We ran the study of a defect in HSE06 (with r²SCAN's lattice and size correction) on F at the O position (F_O) in polar orthorhombic zirconium(IV) oxide and found that its defect's donor level by HSE06, below the conduction-band bottom is 0.36 eV, its defect's acceptor level by HSE06, above the valence-band top is 5.17 eV and its defect's deepest level by HSE06, from the nearer band edge is 0.36 eV. We ran the study of a defect in HSE06 (with r²SCAN's lattice and size correction) on Ta at the Sn position (Ta_Sn) in monoclinic Be2Sn2As3P [C2] and found that its defect's donor level by HSE06, below the conduction-band bottom is 0.96 eV, its defect's acceptor level by HSE06, above the valence-band top is 1.05 eV and its defect's deepest level by HSE06, from the nearer band edge is 0.42 eV. When Sb at the Ge position (Sb_Ge) in triclinic Ge8Se7S [P-1] is calculated with the study of a defect in HSE06 (with r²SCAN+rVV10's lattice and size correction), the defect's donor level by HSE06, below the conduction-band bottom is 0.14 eV and the defect's deepest level by HSE06, from the nearer band edge is 0.14 eV. We ran the study of a defect in HSE06 (with r²SCAN's lattice and size correction) on an O-on-Zr antisite (O_Zr) in triclinic Er4Zr3O12 [P-1] (remark: 4f levels left out) and found that its defect's donor level by HSE06, below the conduction-band bottom is 4.42 eV, its defect's acceptor level by HSE06, above the valence-band top is 1.47 eV and its defect's deepest level by HSE06, from the nearer band edge is 2.88 eV. When vanadium at the Si position in alpha-quartz silicon(IV) oxide is calculated with the study of a defect in HSE06 (with r²SCAN's lattice and size correction), the defect's donor level by HSE06, below the conduction-band bottom is 5.06 eV, the defect's acceptor level by HSE06, above the valence-band top is 4.76 eV and the defect's deepest level by HSE06, from the nearer band edge is 3.05 eV. We ran the study of a defect in HSE06 (with r²SCAN+rVV10's lattice and size correction) on Hf at the Nd position (Hf_Nd) in orthorhombic Nd3S2Br5 [Pnma] (remark: 4f levels left out) and found that its defect's donor level by HSE06, below the conduction-band bottom is 0.82 eV, its defect's acceptor level by HSE06, above the valence-band top is 3.68 eV and its defect's deepest level by HSE06, from the nearer band edge is 0.82 eV. We ran a hydrogen-like model (on r²SCAN+rVV10's band mass) on an interstitial H atom (H_i) in rhombohedral CdIn4Sb4Se [R3m] (remark: a hydrogen-like estimate) and found that its defect's donor level by HSE06, below the conduction-band bottom is 0.00 eV and its defect's deepest level by HSE06, from the nearer band edge is 0.00 eV. We ran a hydrogen-like model (on r²SCAN's band mass) on Si on Ga's site in CaGa2O4 [Pna21] (remark: a hydrogen-like estimate) and found that its defect's donor level by HSE06, below the conduction-band bottom is 0.04 eV and its defect's deepest level by HSE06, from the nearer band edge is 0.04 eV. When Sc at the Mg position (Sc_Mg) in tetragonal MgBeTe2 [I-42d] is calculated with the study of a defect in HSE06 (with r²SCAN+rVV10's lattice and size correction), the defect's donor level by HSE06, below the conduction-band bottom is 1.05 eV and the defect's deepest level by HSE06, from the nearer band edge is 1.05 eV. We ran the study of a defect in HSE06 (with r²SCAN's lattice and size correction) on Te at the Hf position (Te_Hf) in m-hafnium(IV) oxide and found that its defect's donor level by HSE06, below the conduction-band bottom is 3.79 eV, its defect's acceptor level by HSE06, above the valence-band top is 4.50 eV and its defect's deepest level by HSE06, from the nearer band edge is 1.93 eV. When Rh at the Ge position (Rh_Ge) in triclinic Ge4SeS3 [P-1] is calculated with the study of a defect in HSE06 (with r²SCAN+rVV10's lattice and size correction), the defect's donor level by HSE06, below the conduction-band bottom is 1.26 eV, the defect's acceptor level by HSE06, above the valence-band top is 0.87 eV and the defect's deepest level by HSE06, from the nearer band edge is 0.77 eV. We ran the study of a defect in HSE06 (with r²SCAN's lattice and size correction) on As at the Sn position (As_Sn) in orthorhombic Ti3Sn2O10 [Cmm2] and found that its defect's donor level by HSE06, below the conduction-band bottom is 0.73 eV, its defect's acceptor level by HSE06, above the valence-band top is 2.71 eV and its defect's deepest level by HSE06, from the nearer band edge is 0.73 eV. We ran the study of a defect in HSE06 (with r²SCAN's lattice and size correction) on Ta at the Dy position (Ta_Dy) in cubic dysprosium sesquioxide (remark: 4f levels left out) and found that its defect's donor level by HSE06, below the conduction-band bottom is 0.85 eV, its defect's acceptor level by HSE06, above the valence-band top is 5.11 eV and its defect's deepest level by HSE06, from the nearer band edge is 0.92 eV. We ran the study of a defect in HSE06 (with r²SCAN+rVV10's lattice and size correction) on a Nb vacancy defect (Vac_Nb) in niobium trisulphide-I [P-1] and found that its defect's donor level by HSE06, below the conduction-band bottom is 0.69 eV. When Sn at the Cu position (Sn_Cu) in monoclinic Cu2ZnGeTe3S [Cm] is calculated with a hydrogen-like model (on r²SCAN+rVV10's band mass) (remark: a hydrogen-like estimate), the defect's donor level by HSE06, below the conduction-band bottom is 0.02 eV and the defect's deepest level by HSE06, from the nearer band edge is 0.02 eV. When Rh on Zn's site in CdZn4Te4Se [Imm2] is calculated with the study of a defect in HSE06 (with r²SCAN+rVV10's lattice and size correction), the defect's donor level by HSE06, below the conduction-band bottom is 1.93 eV, the defect's acceptor level by HSE06, above the valence-band top is 1.22 eV and the defect's deepest level by HSE06, from the nearer band edge is 0.82 eV. We ran the study of a defect in HSE06 (with r²SCAN's lattice and size correction) on V on Sc's site in Sc2Ge2O7 [Fd-3m] and found that its defect's donor level by HSE06, below the conduction-band bottom is 4.04 eV, its defect's acceptor level by HSE06, above the valence-band top is 3.90 eV and its defect's deepest level by HSE06, from the nearer band edge is 1.70 eV. When an O self-interstitial (O_i) in rhombohedral Ca3MoO6 [R-3] is calculated with the study of a defect in HSE06 (with r²SCAN's lattice and size correction), the defect's donor level by HSE06, below the conduction-band bottom is 2.47 eV, the defect's acceptor level by HSE06, above the valence-band top is 2.97 eV and the defect's deepest level by HSE06, from the nearer band edge is 1.64 eV. We ran the study of a defect in HSE06 (with r²SCAN's lattice and size correction) on Ni at the Zn position (Ni_Zn) in wurtzite zinc monoxide and found that its defect's donor level by HSE06, below the conduction-band bottom is 1.57 eV and its defect's deepest level by HSE06, from the nearer band edge is 0.96 eV. When Nb on Sb's site in BiSb3Te6 [R3m] is calculated with the study of a defect in HSE06 (with r²SCAN+rVV10's lattice and size correction), the defect's donor level by HSE06, below the conduction-band bottom is 0.33 eV and the defect's deepest level by HSE06, from the nearer band edge is 0.22 eV. We ran the study of a defect in HSE06 (in r²SCAN's lattice) on Sb at the Sn position (Sb_Sn) in orthorhombic La2SnO5 [Pnma] and found that its defect's donor level by HSE06, below the conduction-band bottom is 0.94 eV and its defect's deepest level by HSE06, from the nearer band edge is 0.94 eV. When a Nd self-interstitial (Nd_i) in monoclinic NdSb3Se6 [P21/m] is calculated with a hydrogen-like model (on r²SCAN+rVV10's band mass) (remark: a hydrogen-like estimate; 4f levels left out), the defect's donor level by HSE06, below the conduction-band bottom is 0.00 eV. When Zr on Cd's site in CdAlSbS [R3m] is calculated with the study of a defect in HSE06 (with r²SCAN+rVV10's lattice and size correction), the defect's donor level by HSE06, below the conduction-band bottom is 0.02 eV and the defect's deepest level by HSE06, from the nearer band edge is 0.26 eV. We ran the study of a defect in HSE06 (with r²SCAN's lattice and size correction) on Sn at the Zn position (Sn_Zn) in tetragonal ZnAl2GeN4 [I-42m] and found that its defect's donor level by HSE06, below the conduction-band bottom is 0.67 eV and its defect's deepest level by HSE06, from the nearer band edge is 0.79 eV.